First-principles data

Q: What does r²SCAN+D3(BJ)-ATM give for tetragonal AuIn4Pd [No. 123]?
A: The formation energy from the elements is -0.40 eV per atom.